near-interfacial V_O defect with one H atom added, a-HfO2 on a-InGaZn4O7, depth in a-InGaZn4O7 = 0.6 Å, relative to interface 1 by TASK (remark: one site in one model; the glass itself may hold the carrier; the passivant doesn't stay bonded at the defect; a nearby site is lower; a lower state of another sort isn't counted; includes a wider rearrangement of the stack; its depth differs with its charge; the same calculation in HSE06 missed its lab check) -> defect level (+3/+1) above EV of a-InGaZn4O7 2.07 eV
an O vacancy with added 2 H near the interface of amorphous Al2O3 on amorphous InGaZn4O7, 0.2 Å into the amorphous InGaZn4O7 from interface 2 by TASK (remark: one site in one model; one charge is only metastable; includes a wider rearrangement of the stack; the same calculation in HSE06 missed its lab check) -> defect level (+2/+1) above EV of a-InGaZn4O7 3.78 eV, defect level (+2/0) above EV of a-InGaZn4O7 2.62 eV